Within ωB97M-V//r²SCAN+rVV10 with a CCSD(T) cluster correction, the reaction SnH4(g) + H* → SnH3* + H2(g) (exchange with a surface group; the two bonds swap partners) at a surface Ge atom on hydrogen-terminated Ge(110) surface (1.36 nm² surface cell) (remark: not checked against measurements; other bonds change too; the product isn't quite the equation's) is found to have an E$_{b}$,rev referenced to the adsorbed products of 1.71 eV. The reaction Si2H6(g) + Cl* → SiH3* + SiH3Cl(g) (exchange with a surface group; the two bonds swap partners) at a surface Si atom that is rebonded to a step on chlorine-passivated silicon (001) 2×1 surface having SB steps with rebonded edge atoms (4.73 nm² surface cell) was studied in HSE06-D3(BJ)//r²SCAN+rVV10 with a ωB97M-V cluster correction (remark: not checked against measurements; other bonds change too; the product isn't quite the equation's), where its E$_{b}$,rev referenced to the adsorbed products equals 0.69 eV. Within ωB97M-V//r²SCAN+rVV10, the etch step *Ga + *OH + HF(g) + HF(g) → *Ga-F + HF(g) + H2O(g) (HF turning OH into H2O, with a second HF as the proton's relay, with its F going to Ga) on amorphous InGaZnO4 with 6.9 OH per nm² (1.16 nm² cell) (remark: not checked against measurements; a barrierless path may exist; a higher saddle may lie on the way; one patch of a glass that a learned potential made; the product is barely a minimum; the saddle covers only a later part of the step; the saddle covers only part of the step; the surface is metastable, as it has a lower form) is found to have a reverse barrier height referenced to the adsorbed products of 0.02 eV. Within r²SCAN+rVV10, Si dangling bond back-bonded to two Si and one O near the interface of the HfO$_{2}$/SiO$_{2}$/Si(001) stack (0.5 Å into the Si from interface 4, the lower (001) face of Si against SiO2, total charge 0, reaction: Si-H + NH3 → Si-NH2 + H2) (remark: one path at one site in one model; the products have a lower arrangement; not checked against measurements) is found to have an energy of the transition state relative to the final state of 1.07 eV and an energy difference between final and initial states, E$_{f}$ − E$_{i}$ of 1.65 eV. Within HISS, a-HfO$_{2}$/a-Al$_{2}$O$_{3}$ interface with a nearby oxygen vacancy (5.5 Å into the amorphous HfO2 from interface 1, total charge +2, reaction: H in the O vacancy + H on a nearby anion → the vacancy + H2) (remark: one path at one site in one model; not checked against measurements) is found to have an energy of the transition state relative to the final state of 0.31 eV. an O vacancy near the interface of orthorhombic Hf$_{0.5}$Zr$_{0.5}$O$_{2}$(100) on amorphous SiO$_{2}$ (1.8 Å into the orthorhombic Hf0.5Zr0.5O2 from interface 2, total charge +1, reaction: H in the O vacancy → the vacancy + H on a nearby anion) was studied in HSE06 (remark: one path at one site in one model; an end point may not be fully relaxed; may include a change elsewhere in the stack; not checked against measurements), where its energy of the transition state relative to the final state equals 0.98 eV. Within r²SCAN+rVV10, the etch step CCl4(g) → CCl3 (on 2 Re) + Cl (on 3 Re), where the CCl3 is held only through its Cl, with no bond from its C to the surface (CCl4 breaking its C-Cl bond) on bare Re(0001) (1.05 nm² cell) (remark: not checked against measurements; a far lower form of the product probably exists) is found to have an activation barrier in the reverse direction of 0.97 eV. a germanium dangling bond with two Si back-bonds and one Ge back-bond near the SiO$_{2}$/Si$_{0.5}$Ge$_{0.5}$(001) interface, Si$_{0.5}$Ge$_{0.5}$ relaxed (0.9 Å into the Si0.5Ge0.5 from interface 1, total charge 0, reaction: Ge• + H2O → Ge-OH + H) was studied in r²SCAN+rVV10 (remark: one path at one site in one model; the released atom ends up bonded, not free; the products have a lower arrangement; not checked against measurements), where its energy of the transition state relative to the final state equals 0.43 eV and its energy difference between final and initial states, E$_{f}$ − E$_{i}$ equals 0.49 eV. The etch step *Al + *OH + HCl(g) + H2O(g) → *Al-Cl + H2O(g) + H2O(g) (HCl turning OH into H2O, with H2O as the proton's relay) on a-Al$_{2}$O$_{3}$, surface OH number density = 7.2 per nm² (1.11 nm² surface cell) was studied in ωB97M-V//r²SCAN+rVV10 (remark: not checked against measurements; a barrierless path may exist; a higher saddle may lie on the way; one patch of a glass that a learned potential made; other bonds change too; the saddle covers only a later part of the step; the saddle covers only part of the step; the saddle may be that of another motion; the surface is metastable, as it has a lower form), where its reverse barrier height referenced to the adsorbed products equals 0.45 eV. Within rev-vdW-DF2//r²SCAN+rVV10, the reaction H* + H* → H2(g) (recombinative desorption) at neighbouring atoms of two dimers in one row (Ge-H and Ge-H) on fully strained Si$_{0.75}$Ge$_{0.25}$(001)-(2×1) on the Si lattice, H-covered, in-plane strain −1.0% (2.36 nm² surface cell) (remark: r2SCAN+rVV10 missed its lab check on barriers; its electronic state is in doubt; one random arrangement of the alloy) is found to have an E$_{b}$,rev referenced to the adsorbed products of -0.06 eV. Within HSE06-D3(BJ)//r²SCAN+rVV10, the reaction O-H* + HfCl4 → O-HfCl3* + HCl (first ligand exchange) on hydroxylated (111) surface of bixbyite-type In$_{2}$O$_{3}$, bearing 3.4 bridging OH groups per square nanometre (1.78 nm² surface cell) (remark: r2SCAN+rVV10 missed its lab check on barriers; other bonds change too; the saddle may be that of another motion) is found to have an E$_{b}$,rev referenced to the adsorbed products of 0.06 eV and a maximum uphill energy along the full pathway through desorption, from any state to any later one of 1.72 eV. The etch step (*O)3Ti(OH) + HCl(g) → (*O)3TiCl + H2O(g) (HCl replacing OH; Ti in place of the reacting Si atom) on α-cristobalite SiO$_{2}$(101) surface with 4.9 single silanols/nm² (1.63 nm² surface cell) was studied in HSE06-D3(BJ)//r²SCAN+rVV10 with a CCSD(T) cluster correction (remark: r2SCAN+rVV10 missed its lab check on barriers; a higher saddle may lie on the way; the saddle covers only a later part of the step; the saddle covers only part of the step), where its reverse activation barrier with respect to the adsorbed final state equals 0.27 eV. Within r²SCAN+rVV10, the reaction Ge2H6(g) → GeH3* + GeH3* (dissociative adsorption) at the two atoms of one dimer (bare Si and bare Si) on Si$_{0.25}$Ge$_{0.75}$(001)-(2×1) with H background coverage around the reaction site (2.51 nm² surface cell) (remark: this method missed its lab check on barriers; a lower path may exist; one random arrangement of the alloy; other bonds change too; the product isn't quite the equation's) is found to have a ΔE‡_rev of 1.42 eV. Within rev-vdW-DF2//r²SCAN+rVV10, the reaction Co(C5H5)(CO)* → Co(C5H5)* + CO* (further dissociation; following CoCp(CO)2 → Co(C5H5)(CO)* + CO*; the grafted Co is bonded to three Mo of the surface) on bare Mo(110) facet (1.12 nm² surface cell) (remark: not checked against measurements) is found to have a ΔE‡_rev of 0.07 eV. The reaction H* + H* → H2(g) (recombinative desorption) at two neighbouring top atoms (C-H and C-H) on H-covered diamond(111) (0.88 nm² cell) was studied in r²SCAN+rVV10 (remark: this method missed its lab check on barriers; a spin crossing wasn't calculated; a structure isn't fully relaxed), where its reverse activation barrier E$_{a}$,r with respect to the adsorbed products equals 0.15 eV. Within HSE06-D3(BJ)//r²SCAN+rVV10, the ligand transfer Cl* + BBr3 → Br* + BClBr2, which hands Br to a top Hf atom (originally bonded to 4 O and 3 Cl) on chlorinated monoclinic HfO2(-111), with 9.2 Cl per nm² (1.31 nm² cell) (remark: r2SCAN+rVV10 missed its lab check on barriers; a far lower form of the product probably exists; a lower path may exist; includes the strain of a crowded layer) is found to have a reverse barrier height referenced to the adsorbed products of 1.50 eV.